- SnSiC2 in P63mc, (10-10) surface, 11.6 Å film: MACE-MPA-0+D3(BJ) (machine-learned potential) surface energy per unit area 1.3 J m-2
- scheelite SrWO4 in No. 88, (0 0 1)-oriented surface, 11.8 Å thin film: WC (remark: doubtful: it includes the strain energy of another functional's geometry) surface energy per unit area 0.5 J m-2